Computed values

compound & symmetry & functional & remark & theoretical band gap [eV] \\
\hline
Heusler YPd$_{2}$Bi & - & HSE06 & - & 0.0 \\
K$_{2}$PdS$_{8}$O$_{26}$ & P-1 & HSE06 & - & 3.8 \\
Mo2Ga3Al4 & C2/m & r²SCAN & - & 0.0 \\
K$_{2}$TeF$_{6}$ & P4$_{2}$/mnm & HSE06 & - & 5.5 \\
Cu3Se2S & Cc & HSE06 & - & 0.0 \\
Li3GdI2Br4 & C2 & r2SCAN+rVV10 & - & 2.6 \\
Cs$_{2}$KInAs$_{2}$ & Ibam & HSE06 & - & 1.4 \\
CaMnSi & P4/nmm & HSE06 & - & 0.4 \\
Ni8GeSi2 & Immm & HSE06 & - & 0.0 \\
AcNiIrO$_{6}$ & P312 & HSE06 & - & 1.7 \\
CoGaO3 & R-3 & HSE06 & - & 4.1 \\
BaNiSi & Pnma & r²SCAN & - & 0.0 \\
MgInMoF$_{6}$ & P-31c & HSE06 & - & 4.0 \\
CrFe$_{5}$ & C2/m & r²SCAN & - & 0.0 \\
TbBr2Cl & C2/m & HSE06 & 4f levels left out & 5.0 \\
ordered PdGe$_{0.25}$Si$_{0.75}$ & Pm & HSE06 & - & 0.0 \\
SrMgAu$_{2}$Al & I-4m2 & r²SCAN & - & 0.0 \\
BaLaCu$_{2}$Si$_{2}$ & P-3m1 & r²SCAN & - & 0.0 \\
SrCa$_{7}$Mn$_{6}$Ti$_{2}$O$_{24}$ & Amm2 & HSE06 & - & 2.2 \\
ErHCl & R-3m & HSE06 & 4f levels left out & 0.0 \\
Ra$_{2}$YCo$_{3}$O$_{7}$ & P2/m & HSE06 & - & 0.0 \\
RhGeSbO6 & P-31c & HSE06 & - & 2.8 \\
BaSiTe$_{3}$ & P-1 & HSE06 & - & 1.6 \\
K3CeU2S6 & C2/m & HSE06 & - & 0.8 \\
KCuMgS$_{2}$ & P2/c & HSE06 & - & 3.6 \\
K$_{2}$AuTeO$_{6}$ & C2/m & HSE06 & - & 0.0 \\
CaAc$_{2}$ZrO$_{6}$ & P2$_{1}$/c & r²SCAN & - & 5.0 \\
SrLaSi4N7 & P63mc & r²SCAN & - & 2.9 \\
HgUO$_{4}$ & Cmmm & HSE06 & - & 3.4 \\
BaAg$_{3}$F$_{6}$ & Cmmm & HSE06 & - & 1.4 \\
CsNa$_{2}$MnO$_{4}$ & I-42m & HSE06 & - & 3.7 \\
Ba$_{6}$Bi$_{2}$AsS & P2$_{1}$/c & HSE06 & - & 0.0 \\